DFT results

Within BLYP+D3(BJ), rhombohedral K4CdAs2 (R-3m) is found to have a bulk modulus B of 19 GPa.
Within MACE-MPA-0 (machine-learned potential), YCuCoGe2 (I-4m2) is found to have a heat of formation of -0.52 eV per atom.
triclinic C22H18Cl2N2Pd (P-1) was studied in HSE06+D3(BJ), where its theoretical minimum direct band gap equals 3.929 eV.
Within PET-MAD-S 1.6 (machine-learned potential), tetragonal Rb2LiAuH6 (I4/mmm) (remark: without LO-TO splitting) is found to have an ω_max(Γ) of 2128 cm⁻¹.
Within BEEF-vdW, IrAsO4 (C2/c) is found to have a density of states N(E) averaged over approximately EF ± 0.4 eV of 0.448 states/eV per atom.
rhombohedral Ti7Mo6 (R-3m) (under biaxial strain of +0.75% in the (0001) plane) was studied in EAM (force field), where its strain energy per atom equals 1.307 meV/atom and its half-trace of the in-plane stress tensor (compression negative) equals 1.544 GPa.
monoclinic AlCu11 (C2/m) was studied in HSE06, where its heat of formation equals -0.06 eV per atom.
orthorhombic ScHSSe (Cmc2_1) was studied in rev-vdW-DF2, where its mean atomic volume equals 21.4 Å3/atom.
trigonal Zr2PdMn3Al2 (P3m1) (under biaxial strain of -0.8% in the (10-10) plane) was studied in HSE06, where its total magnetic moment per atom equals 1.28 μB/atom.
cubic Ta2MoRe (Fm-3m) was studied in LDA, where its heat of formation equals -0.33 eV per atom.
tetragonal Ni3Pd (I4/mmm) (magnetic ordering: ferromagnetic) was studied in HSE06 (remark: doubtful), where its heat of formation equals -0.14 eV per atom.
tetragonal CoNi5In2 (I4/mmm) was studied in SevenNet-l3i5 (machine-learned potential), where its mean atomic volume equals 13.1 Å3/atom.
orthorhombic Ta2WVS8 (Imm2) was studied in rev-vdW-DF2, where its mean atomic volume equals 18.5 Å3/atom.
Within HSE06+D3, HfOI2 (R3m) is found to have a strong-absorption onset (α = 10 μm⁻¹) of 3.535 eV, a reflectivity at 589 nm of 22.36 %, a real refractive index (589 nm) of 2.786, an imaginary refractive index (589 nm) of 0.140, a real refractive index (193 nm) of 2.228 and an imaginary refractive index (193 nm) of 1.405.
cubic Ru7Co (Fm-3m) (under biaxial strain of -0.8% in the (001) plane) was studied in TASK, where its density of states N(E) averaged over approximately EF ± 0.2 eV equals 0.977 states/eV per atom.
Within rVV10, triclinic C16H4Cl4N4 (P-1) (pressure: 1.5 GPa) is found to have an average electron effective mass of 1.84 m₀.